DFT results

r2SCAN+rVV10 gives monoclinic C18H19BrO2 in P21 an energy above hull of 169 meV/atom, a cohesive energy of 4.89 eV/atom and a density of 1.61 g/cm³.
r2SCAN+U+rVV10 predicts that triclinic RbZn2MnCl8 in P-1 has a nearest neighbours (Zn–Cl) of 2.19 Å, a nearest neighbours (Mn–Cl) of 2.34 Å and a nearest neighbours (Rb–Cl) of 3.48 Å.
DFT-r2SCAN predicts that cubic Pd2In2O7 in Fd-3m has a shear modulus of 105 GPa, a Young's modulus of 271 GPa, a Poisson ratio of 0.29, a density of 7.49 g/cm³, a hydrostatic bulk modulus of 213 GPa and a universal anisotropy index of 0.02.
DFT-r2SCAN predicts that monoclinic Ca2YRuO6 in Pc has a nearest neighbours (Ru–O) of 1.94 Å, a nearest neighbours (Ca–O) of 2.23 Å and a nearest neighbours (Y–O) of 2.24 Å.